Computed values

transition-state theory on r²SCAN+rVV10 run on TiN(100) (clean surface), reaction Ru(chd)(CO)3 → Ru(chd)(CO)2* + CO* (Ru(chd)(CO)3 = tricarbonyl(1,3-cyclohexadiene)ruthenium) at a full inhibitor layer of 3-hexyne (bound by hexyne → C6H9* + ½ H2; 2.8 per nm²), less one molecule per cell,, at a gas pressure of 10 Pa, in a 1.78 nm² simulation cell (remark: not checked against measurements; from a constrained structure, not a true saddle; with estimated vibrations) finished: kB T² d ln k/dT for the reaction from the adsorbed state at 250 °C = 0.93 eV, log10 of the forward prefactor in s⁻¹ at 250 °C, with the adsorbed state as the initial state = 13.1, log10 k_fwd (k_fwd in s⁻¹, adsorbed reactant) at 250 °C = 4.1, log10 of the backward rate constant (s⁻¹) at 250 °C = 10.9, log10(forward TOF / s⁻¹) at 250 °C, without the back reaction = -2.4
transition-state theory on r²SCAN+rVV10 run on OH-terminated amorphous SiO2 (4.1 OH nm⁻²), reaction O-H* + Ru(acac)3 → O-Ru(acac)2* + Hacac (Ru(acac)3 = tris(acetylacetonato)ruthenium) at a full inhibitor layer of (dimethylamino)trimethylsilane (bound by SiMe3(NMe2) + H* → SiC3H9* + C2H7N; 2.8 per nm²), less one molecule per cell,, at a gas pressure of 10 Pa, in a 1.45 nm² simulation cell (remark: not checked against measurements; crowded by its periodic images; from a constrained structure, not a true saddle; one patch of a glass that a learned potential made; the slab has a lower form; the top may be a constrained point on the way into the layer; with estimated vibrations) finished: log10 of the net turnover frequency in s⁻¹ at 150 °C, neglecting competing reactions = -14.9, log10 of the net turnover frequency in s⁻¹ at 250 °C, neglecting competing reactions = -13.0, log10 of the net turnover frequency in s⁻¹ at 350 °C, neglecting competing reactions = -11.6
optB88-vdW//r²SCAN+rVV10 run on hydroxylated monoclinic HfO2(-111) surface with 2.3 terminal and 2.3 bridging OH groups per nm², reaction Ru(dmbd)(CO)3 → RuC9H10O3* (in which the surface's O-H bond parts; Ru(dmbd)(CO)3 = tricarbonyl(2,3-dimethylbutadiene)ruthenium), 1.31 nm² surface unit cell (remark: r2SCAN+rVV10 missed its lab check on barriers) finished: activation energy from the adsorbed state = 0.81 eV, apparent activation energy relative to the separated reactants = -0.28 eV
rev-vdW-DF2//r²SCAN+rVV10 run on clean ruthenium (0001) surface, reaction C8H17S* → C8H17* + S* at a full inhibitor layer of 1-octanethiol (bound by OctSH → C8H17S* + ½ H2; 5.7 per nm²), 1.57 nm² surface unit cell (remark: r2SCAN+rVV10 missed its lab check on layers' densities and losses; the products may lie far above their lowest places) finished: reaction energy excluding product desorption = 0.42 eV